{"formula": "gas-phase reaction Pt(mmp)2 → Pt(mmp) + mmp", "case": "mmp: 1-methoxy-2-methyl-2-propoxo", "xc": "r2SCAN-D4//PBE0-D3(BJ)", "remark": "not checked against measurements", "bond dissociation enthalpy (BDE) at 298 K [kJ mol⁻¹]": 388.4}
{"formula": "gas-phase reaction BF2Cl → BF2 + Cl", "xc": "ωB97M-V//PBE0-D3(BJ)", "remark": "not checked against measurements", "bond dissociation enthalpy (BDE) at 298 K [kJ mol⁻¹]": 518.1, "reaction Gibbs free energy at 298 K and 1 bar [kJ mol⁻¹]": 478, "reaction Gibbs free energy at 500 K and 1 bar [kJ mol⁻¹]": 450, "reaction Gibbs free energy at 700 K and 1 bar [kJ mol⁻¹]": 422}
{"formula": "gas-phase reaction Ba(iPr-amd)2 → Ba(iPr-amd) + iPr-amd", "case": "iPr-amd: N,N'-diisopropylacetamidinato", "xc": "r2SCAN-D4//PBE0-D3(BJ)", "remark": "not checked against measurements", "bond dissociation enthalpy (BDE) at 298 K [kJ mol⁻¹]": 366.5}
{"formula": "gas-phase reaction Ti(C5Me5)(NMe2)3 → Ti(C5Me5)(NMe2)2 + NMe2", "xc": "ωB97M-V//PBE0-D3(BJ)", "remark": "not checked against measurements", "bond dissociation enthalpy (BDE) at 298 K [kJ mol⁻¹]": 252.4, "reaction Gibbs free energy at 298 K and 1 bar [kJ mol⁻¹]": 187, "reaction Gibbs free energy at 500 K and 1 bar [kJ mol⁻¹]": 144, "reaction Gibbs free energy at 700 K and 1 bar [kJ mol⁻¹]": 103}
{"formula": "gas-phase reaction Mo(NEt2)4 → Mo(NEt2)3 + NEt2", "xc": "ωB97M(2)//PBE0-D3(BJ)", "remark": "not checked against measurements", "bond dissociation enthalpy (BDE) at 298 K [kJ mol⁻¹]": 295.9}
{"formula": "gas-phase reaction NiF2 → NiF + F", "xc": "ωB97M-V//PBE0-D3(BJ)", "remark": "the program warned about an electronic state", "bond dissociation enthalpy (BDE) at 298 K [kJ mol⁻¹]": 484.5, "reaction Gibbs free energy at 298 K and 1 bar [kJ mol⁻¹]": 446, "reaction Gibbs free energy at 500 K and 1 bar [kJ mol⁻¹]": 420, "reaction Gibbs free energy at 700 K and 1 bar [kJ mol⁻¹]": 393}
{"formula": "gas-phase reaction WF5(NEtMe) → WF5 + NEtMe", "xc": "ωB97M-V//PBE0-D3(BJ)", "remark": "not checked against measurements; unsure, as CCSD(T) disagrees", "bond dissociation enthalpy (BDE) at 298 K [kJ mol⁻¹]": 285.3, "reaction Gibbs free energy at 298 K and 1 bar [kJ mol⁻¹]": 224, "reaction Gibbs free energy at 500 K and 1 bar [kJ mol⁻¹]": 183, "reaction Gibbs free energy at 700 K and 1 bar [kJ mol⁻¹]": 142}
{"formula": "the gas-phase reaction Ni(dmap)2 → Ni(dmap) + dmap", "case": "dmap: 1-dimethylamino-2-propoxo", "xc": "ωB97M(2)//PBE0-D3(BJ)", "remark": "not checked against measurements; a ground state's spin is unsure", "bond dissociation enthalpy (BDE) at 298 K [kJ mol⁻¹]": 473.1}